Formula & Space group & Case & Theory & ²⁵Mg quadrupolar coupling constant C_Q [MHz] & Spin density integrated over the atom's Voronoi cell [electrons] \\
\hline
MgO & Fm-3m & B on Mg's site next to Na on Mg's site, charge +1, spin 1/2, about C1 symmetry, nucleus: Mg with 6 O at 2.05 to 2.15 Å, 2.15 Å from the atom with the most spin & PBEsol on HSE06 geometries & 2.36 & -0.003 \\